cubic MgZnSi (space group #216)
functional: PET-OMat-S (machine-learned potential)
highest zone-center phonon frequency of the computed cell: 317.3 1/cm
enthalpy of mixing ΔH_mix from the Fm-3m end members Mg2Si and Zn2Si: -11.90 meV per atom

tetragonal BaMgAsCl (space group #129)
functional: GGA-PBEsol
ΔHf: -1.53 eV atom⁻¹

monoclinic Sn5GeSi3C (space group #8)
functional: SG4
volume: 24.4 A^3/atom

rhombohedral HgAl4Sb4S (space group #160)
functional: PET-OMat-S (machine-learned potential)
volume: 29.6 A^3/atom